DFT results

Formula; Symmetry; System; Method; Surface formation energy [J/m2]
FeNi5; Pmmm; (110) surface, 8.0 Å film; EAM (force field); 1.63